{"formula": "monoclinic HfO2", "sg": "P21/c", "case": "Lu on Hf's site next to Sc on Hf's site", "xc": "r2SCAN", "minimum computed energy of the pair at 4.54 Å relative to the pair at its shortest separation (total charge -2) [eV]": -0.04}
{"formula": "wurtzite GaN", "sg": "No. 186", "case": "missing N atom next to C at the N position", "xc": "r2SCAN", "minimum computed energy of the pair at 4.5 Å relative to the pair at its shortest separation (total charge +2) [eV]": 0.55}
{"formula": "zinc blende GaAs", "case": "Se at the As position next to B at the Ga position", "xc": "r2SCAN", "minimum computed energy of the pair at 4.7 Å relative to the pair at its shortest separation (total charge +1) [eV]": -0.24}
{"formula": "Ge-I", "case": "substitutional C atom next to a substitutional As atom", "xc": "r2SCAN", "minimum computed energy of the pair at 4.01 Å relative to the pair at its shortest separation (total charge +1) [eV]": -0.38, "minimum computed energy of the pair at 4.71 Å relative to the pair at its shortest separation (total charge +1) [eV]": -0.41, "minimum computed energy of the pair at 5.68 Å relative to the pair at its shortest separation (total charge +1) [eV]": -0.39}
{"formula": "w-AlN", "case": "C at the N position next to C at the N position", "xc": "r2SCAN", "minimum computed energy of the pair at 4.37 Å relative to the pair at its shortest separation (total charge -2) [eV]": -0.24}
{"formula": "monoclinic ZrO2", "case": "Ti at the Zr position next to N at the O position", "xc": "r2SCAN", "minimum computed energy of the pair at 3.88 Å relative to the pair at its shortest separation (total charge -1) [eV]": 0.08, "minimum computed energy of the pair at 4.05 Å relative to the pair at its shortest separation (total charge -1) [eV]": 0.14, "minimum computed energy of the pair at 4.27 Å relative to the pair at its shortest separation (total charge -1) [eV]": 0.12, "minimum computed energy of the pair at 4.4 Å relative to the pair at its shortest separation (total charge -1) [eV]": 0.13, "minimum computed energy of the pair at 4.47 Å relative to the pair at its shortest separation (total charge -1) [eV]": 0.11, "minimum computed energy of the pair at 4.52 Å relative to the pair at its shortest separation (total charge -1) [eV]": 0.03}
{"formula": "4H-SiC", "case": "missing C atom next to O at the C position", "xc": "r2SCAN", "minimum computed energy of the pair at 4.35 Å relative to the pair at its shortest separation (total charge +2) [eV]": 1.19, "minimum computed energy of the pair at 4.36 Å relative to the pair at its shortest separation (total charge +2) [eV]": 1.20}
{"formula": "diamond cubic Si", "case": "Sn-vacancy complex", "xc": "r2SCAN", "minimum computed energy of the pair at 3.85 Å relative to the pair at its shortest separation (total charge 0) [eV]": 0.88, "minimum computed energy of the pair at 4.52 Å relative to the pair at its shortest separation (total charge 0) [eV]": 1.32, "minimum computed energy of the pair at 5.45 Å relative to the pair at its shortest separation (total charge 0) [eV]": 1.33}